{"compound": "Sn2Pb3Se2Te3", "space_group": "R3m", "system": "-2.4% uniaxial strain along [1-100]", "method": "LDA", "energy relative to the unstrained cell [meV/atom]": 3.258, "uniaxial stress, positive in tension [GPa]": -1.469}
{"compound": "MgCd2Hg2Se5", "space_group": "I-4m2", "system": "-3.6% uniaxial strain along [110]", "method": "vdW-DF", "energy relative to the unstrained cell [meV/atom]": 2.468, "uniaxial stress, positive in tension [GPa]": -0.654}
{"compound": "ZnMoN2", "space_group": "P63/mmc", "system": "+1.5% biaxial strain in the (10-10) plane", "method": "PET-MAD-S 1.6+D3(BJ) (machine-learned potential)", "energy relative to the unstrained cell [meV/atom]": 7.530, "mean in-plane stress, positive in tension [GPa]": 8.210}
{"compound": "ZnO2", "space_group": "Pa-3", "system": "+0.5% biaxial strain in the (110) plane", "method": "PET-OMat-S+D3(BJ) (machine-learned potential)", "energy relative to the unstrained cell [meV/atom]": 0.332, "mean in-plane stress, positive in tension [GPa]": 1.111}
{"compound": "Ga3BP4", "space_group": "R3m", "system": "+1% uniaxial strain along [0001]", "method": "BEEF-vdW", "energy relative to the unstrained cell [meV/atom]": 1.106, "uniaxial stress, positive in tension [GPa]": 1.904}
{"compound": "LaCu2InO4", "space_group": "P-3m1", "system": "+3% biaxial strain in the (0001) plane", "method": "AM05", "energy relative to the unstrained cell [meV/atom]": 12.41, "mean in-plane stress, positive in tension [GPa]": 4.183}
{"compound": "YCo2P2", "space_group": "I4/mmm", "system": "-2.4% biaxial strain in the (100) plane, other dimensions held", "method": "SevenNet-l3i5 (machine-learned potential)", "energy relative to the unstrained cell [meV/atom]": 19.50, "mean in-plane stress, positive in tension [GPa]": -10.16}
{"compound": "2H-SnS2", "space_group": "P-3m1", "system": "-1% uniaxial strain along [1-100]", "method": "optPBE-vdW", "energy relative to the unstrained cell [meV/atom]": 0.829, "uniaxial stress, positive in tension [GPa]": -1.049}
{"compound": "NiAs-type SnCu", "system": "+3% shear strain between [0001] and [11-20]", "method": "PET-OMAD-S (machine-learned potential)", "energy relative to the unstrained cell [meV/atom]": 2.390, "shear stress [GPa]": 1.394}
{"compound": "InPS4", "space_group": "I-4", "system": "+1% uniaxial strain along [001]", "method": "LDA", "energy relative to the unstrained cell [meV/atom]": 0.102, "uniaxial stress, positive in tension [GPa]": 0.162}
{"compound": "chalcopyrite CdGeP2", "space_group": "I-42d", "system": "+0.5% biaxial strain in the (001) plane", "method": "PBEsol", "energy relative to the unstrained cell [meV/atom]": 0.333, "mean in-plane stress, positive in tension [GPa]": 0.479}
{"compound": "ordered Mg0.5Zn0.5O", "space_group": "P3m1", "system": "-2% biaxial strain in the (0001) plane", "method": "PET-OMat-S (machine-learned potential)", "energy relative to the unstrained cell [meV/atom]": 6.328, "mean in-plane stress, positive in tension [GPa]": -4.310}
{"compound": "L12 TiCo3", "space_group": "Pm-3m", "system": "-1.2% biaxial strain in the (111) plane", "method": "PBEsol", "remark": "doubtful: the cells may be in different spin or electronic states, so their differences needn't come from the stated change", "energy relative to the unstrained cell [meV/atom]": -2.787, "mean in-plane stress, positive in tension [GPa]": -3.398}
{"compound": "MgAl2SnO6", "space_group": "R3", "system": "+0.5% biaxial strain in the (0001) plane", "method": "r2SCAN", "energy relative to the unstrained cell [meV/atom]": 0.733, "mean in-plane stress, positive in tension [GPa]": 2.406}
{"compound": "ordered Si0.5Sn0.5", "space_group": "R-3m", "system": "+1% uniaxial strain along [0001], other dimensions held", "method": "MACE-MPA-0 (machine-learned potential)", "energy relative to the unstrained cell [meV/atom]": 1.037, "uniaxial stress, positive in tension [GPa]": 1.218}
{"compound": "Mo", "system": "+1.6% biaxial strain in the (111) plane, other dimensions held", "method": "EAM (force field)", "energy relative to the unstrained cell [meV/atom]": 14.34, "mean in-plane stress, positive in tension [GPa]": 8.826}